## bare rutile TiO2(110), ordered monolayer of the thiol C18H38S (R-SH → RS* + H*, R = octadecyl, H* on a surface anion), 5.23 molecules per nm², 2 per cell
rev-vdW-DF2 results
remark: this kind of calculation missed its lab check; sensitive to the slab's thickness; not every molecule is bonded to the surface; protons moved, so the layer isn't quite the equation's product
d_SAM (top uncoated-surface atom to top adsorbate atom, excl. H): 22.6 Å

## (111) face of bare copper, ordered monolayer of the phosphonic acid C10H6F17O3P (R-PO(OH)2 → RPO3* + H2, R = 1H,1H,2H,2H-perfluorodecyl), 3.04 molecules per nm², 1 per cell
rev-vdW-DF2 results
remark: this kind of calculation missed its lab check
d_SAM (top uncoated-surface atom to top adsorbate atom, excl. H): 13.8 Å

## bare Ru(0001), ordered monolayer of the thiol C11H24OS (R-SH → RS* + ½ H2, R = 11-hydroxyundecyl), 4.54 molecules per nm², 2 per cell
rev-vdW-DF2 results
remark: this kind of calculation missed its lab check
d_SAM (top uncoated-surface atom to top adsorbate atom, excl. H): 13.8 Å

## bare α-Al2O3(0001), ordered monolayer of the thiol C8H18S (R-SH → RS* + H*, R = octyl, H* on a surface anion), 5.11 molecules per nm², 1 per cell
rev-vdW-DF2 results
remark: this kind of calculation missed its lab check
d_SAM (top uncoated-surface atom to top adsorbate atom, excl. H): 11.4 Å

## (110) face of bare molybdenum, ordered monolayer of the carboxylic acid C13H23F3O2 (R-COOH → RCOO* + ½ H2, R = 12,12,12-trifluorododecyl), 4.09 molecules per nm², 2 per cell
rev-vdW-DF2 results
remark: this kind of calculation missed its lab check; a carboxylate has bent over, and binds through its carbon too
d_SAM (top uncoated-surface atom to top adsorbate atom, excl. H): 14.2 Å

## clean TiN(100), ordered monolayer of the thiol C11H24OS (R-SH → RS* + ½ H2, R = 11-hydroxyundecyl), 4.48 molecules per nm², 2 per cell
rev-vdW-DF2 results
remark: this kind of calculation missed its lab check
d_SAM (top uncoated-surface atom to top adsorbate atom, excl. H): 13.7 Å

## (111) face of bare silver, ordered monolayer of the thiol C6H5F9S (R-SH → RS* + ½ H2, R = 1H,1H,2H,2H-perfluorohexyl), 3.47 molecules per nm², 1 per cell
rev-vdW-DF2 results
remark: this kind of calculation missed its lab check; without the metal adatoms that real thiolates bind
d_SAM (top uncoated-surface atom to top adsorbate atom, excl. H): 9.2 Å

## H:Si(100)-(2×1) with one Si–H bond per dimer atom, ordered monolayer of the alkene C8H3F5 (Si-H* + R-CH=CH2 → Si-CH2CH2R*, R = pentafluorophenyl), 3.38 molecules per nm², 2 per cell
rev-vdW-DF2 results
remark: this kind of calculation missed its lab check
d_SAM (top uncoated-surface atom to top adsorbate atom, excl. H): 7.9 Å